Calculated properties

* a-SiO$_{2}$ (4.1 OH/nm²), N atom (in C8H25N4Sn; bonded to 2 C and Sn; one of 2 alike) of reacted Sn(NMe2)4 (turned into C8H25N4Sn (with H from the slab, on O)), adsorbate coverage of 0.69 per nm²: r2SCAN+rVV10 (remark: one small patch, and a learned potential made the glass; the surface is metastable, as it has a lower form; other products may be lower) bonded N–C distance 1.45 Å, bonded N–Sn distance 2.05 Å, height h above the top non-H atom of the adsorbate-free slab 1.6 Å